DFT results

[r²SCAN + transition-state theory] O-vacancy defect in a-In-Ga-Zn-O of metal composition In:Ga:Zn = 3:1:2 (atomic), sample #6, 168 atoms (remark: a learned potential made the glass; not checked against measurements; corrected for the glass's own relaxation; a lower path may be missing): activation energy of the defect's diffusivity (charge +2, 100 to 400 °C) = 1.37 eV, log10 of the diffusivity's Arrhenius prefactor in cm²/s (charge +2, 100 to 400 °C) = -0.5
[r²SCAN + transition-state theory] low-density a-InGaZnO₄ containing one V_O, ρ = 5.24 g cm⁻³, sample #3, 168 atoms (remark: a learned potential made the glass; not checked against measurements; corrected for the glass's own relaxation): activation energy of the defect's diffusivity (charge +2, 100 to 400 °C) = 1.64 eV, log10 of the diffusivity's Arrhenius prefactor in cm²/s (charge +2, 100 to 400 °C) = 0.9